Simulation summary

Task: estimate the r²SCAN result for Al3Ir (space group P63/mmc).
Answer: cell parameter a 4.271 Å and lattice parameter c 7.744 Å
In the lab, Al3Ir (P63/mmc) shows c = 7.756 Å (Na3As type).

Task: estimate the r²SCAN result for a substitutional Cr impurity at the Ge site in monoclinic Ge2In2O7 (substitution level 1/8).
Answer: cell parameter a 6.635 Å, length of lattice vector b 8.862 Å, lattice parameter c 4.950 Å, ⟨dNN⟩ (dopant site, 4-fold coordination) 1.783 Å and change in average atomic volume -0.302 %

Q: What does r²SCAN give for Cd3Se4Zn (space group Pmm2)?
A: The cell parameter a is 4.235 Å, the length of lattice vector b is 8.513 Å and the lattice parameter c is 6.032 Å.

Task: estimate the r²SCAN result for Sc substituting for Ga in wurtzite GaP (space group P63mc) (1 in 18).
Answer: cell parameter a 3.865 Å, lattice parameter c 6.365 Å, ⟨dNN⟩ (dopant site, 4-fold coordination) 2.517 Å and change in average atomic volume 1.656 %

Task: estimate the r²SCAN result for YNb2Pd9 (space group P4/mmm).
Answer: cell parameter a 3.983 Å and lattice parameter c 12.03 Å

Q: What does r²SCAN give for a substitutional Na impurity at the Co site in CoO2Pt (space group R-3m) (substitution level 1/7)?
A: The cell parameter a is 2.838 Å, the lattice parameter c is 17.94 Å, the ⟨dNN⟩ (dopant site, 6-fold coordination) is 2.086 Å and the change in average atomic volume is 1.571 %.

Task: estimate the PBEsol result for a substitutional Ce impurity at the Nd site in Bi2INdO4 (space group P4/mmm) (substitution level 1/4).
Answer: cell parameter a 3.956 Å, lattice parameter c 9.457 Å, ⟨dNN⟩ (dopant site, 8-fold coordination) 2.414 Å and change in average atomic volume -0.026 %

Task: estimate the r²SCAN result for a substitutional Pd impurity at the Ru site in B3Ru2 (space group P63/mmc) (Pd doping level: 3.57%).
Answer: cell parameter a 2.916 Å, lattice parameter c 12.75 Å, ⟨dNN⟩ (dopant site, 7-fold coordination) 2.233 Å and change in average atomic volume 0.389 %

Task: estimate the r²SCAN result for BiLaO3 (space group R-3).
Answer: cell parameter a 6.318 Å and lattice parameter c 14.93 Å

Task: estimate the r²SCAN result for PtAu2 (space group I4/mmm).
Answer: cell parameter a 2.860 Å and lattice parameter c 12.25 Å

Task: estimate the r²SCAN result for FeNi2 (space group P-3m1).
Answer: cell parameter a 2.490 Å and lattice parameter c 6.119 Å

Task: estimate the r²SCAN result for a substitutional Ba impurity at the Y site in O3ScY (space group Imma) (substitution level 1/6).
Answer: cell parameter a 5.651 Å, length of lattice vector b 8.139 Å, lattice parameter c 5.573 Å, ⟨dNN⟩ (dopant site, 5-fold coordination) 2.563 Å and change in average atomic volume 2.471 %

Task: estimate the r²SCAN result for Te substituting for As in rock-salt InAs (space group Fm-3m) (1 in 16).
Answer: cell parameter a 5.718 Å, ⟨dNN⟩ (dopant site, 6-fold coordination) 2.983 Å and change in average atomic volume 1.795 %

Q: What does r²SCAN give for a substitutional Ru impurity at the Co site in CoHfMoTi (space group F-43m) (substitution level 1/8)?
A: The cell parameter a is 6.284 Å, the ⟨dNN⟩ (dopant site, 8-fold coordination) is 2.732 Å and the change in average atomic volume is 0.688 %.

Q: What does r²SCAN give for C6TiZr5 (space group P-1)?
A: The cell parameter a is 3.294 Å, the length of lattice vector b is 6.584 Å and the lattice parameter c is 7.361 Å.

Q: What does r²SCAN give for Sc6ZnBi2 (space group P-62m)?
A: The cell parameter a is 7.832 Å and the lattice parameter c is 3.974 Å.